Within GW (G0W0@PBE), tetragonal silicon disulfide is found to have a computed smallest direct gap of 4.074 eV.